Simulation summary

Q: What does LDA give for Si5C (I-4m2, tetragonal)?
A: The density of states within about 0.2 eV of the Fermi energy is 0.041 states/eV per atom.

Q: What does GGA-PBEsol give for the (11-20) surface of Pb3SSeTe (P3m1) (10.9 Å film)?
A: The surface energy γ is 0.4 J/m^2.

Q: What does GGA-PBEsol give for a neutral vacancy on the Si sublattice in Co3NiSi8 (Pm-3m, cubic) (24-site supercell)?
A: The density of states within about 0.4 eV of the Fermi energy is 0.385 states/eV per atom.

Task: estimate the LDA result for an isolated sheet of SnSb2Te4 (R-3m, rhombohedral) (2 layers thick).
Answer: calculated band gap 0.3 eV